* Zn2Rh4TiGe (P4/mmm), Ge-site Si, 1/4 substitution: r2SCAN+SOC average DOS within approximately ±0.4 eV of the Fermi level 0.312 states/eV per atom
* MgCoZn11 (P-1), Sn substituting for Zn (next to 1 Co, 2 Mg and 9 Zn), 1 in 22: mBEEF average DOS within approximately ±0.4 eV of the Fermi level 0.322 states/eV per atom
* PtPdCaGe2 (I-4m2), (100) facet, 8.6 Å thick film: r2SCAN meta-GGA workfunction 4.0 eV
* ordered CdS0.5Se0.5 (Pmmn): DFT (PBEsol) computed VBM–CBM gap 0.0 eV
* Zn4STe3 (I-42m), (100) surface, 11.8 Å film: PBEsol+D3 electron affinity 3.7 eV
* ordered In0.5Al0.5N (Pna21), (100) facet, 8.6 Å thick film: DFT (PBEsol) ionisation energy 5.4 eV
* thortveitite-type yttrium pyrosilicate, Si-site Pb, 1/6 substitution: HSE06 hybrid DFT length of lattice vector a 6.888 Å, cell length b 9.098 Å, cell parameter along the c axis 4.872 Å, average distance from the impurity site to the 4 nearest atoms 2.009 Å, lattice volume change on a per-atom basis 4.325 %
* PdTi4 (I4/mmm), (001) facet, 8.5 Å thick film: MS-PBEl (remark: doubtful: it includes the strain energy of another functional's geometry) γ_surf 1.6 J m⁻²
* NbSr2O4 (I4/mmm), (100) facet, 10.0 Å thick film: MACE-MPA-0 (machine-learned potential) γ_surf 0.7 J m⁻²
* Si4CGe3 (Pmm2), P substituting for Si (site 8 of 8), 12.5% P: HSE06 hybrid DFT average DOS within approximately ±0.4 eV of the Fermi level 0.073 states/eV per atom
* ordered HfSe1.2Te0.8, Te-site Br (site 3 of 4) in a sheet, 1/8 substitution: HSE06 hybrid DFT workfunction 4.6 eV
* CuAg5Au6 (Immm), (001) facet, 18.2 Å thick film: SG4 (remark: doubtful: it includes the strain energy of another functional's geometry) γ_surf 1.2 J m⁻²
* Al8CuPt2Ru (P422), Pt-site Co (next to 8 Al and 2 Cu), 1/8 substitution: HSE06 hybrid DFT (remark: doubtful: the cells may differ in a second way, such as a distortion that only some of them made, so their differences needn't come from the stated change) average DOS within approximately ±0.4 eV of the Fermi level 0.302 states/eV per atom
* Ta3Al (Cmcm): DFT (PBEsol) atomic volume 17 Å3/atom
* Nb2Hf3C3N2 (I4/mmm): MACE-MPA-0 (machine-learned potential) formation energy from the elements -1.2 eV atom⁻¹
* ThCr2Si2-type Co2NdP2, (101) facet, 7.1 Å thick film: PET-OMat-S (machine-learned potential) γ_surf 1.0 J m⁻²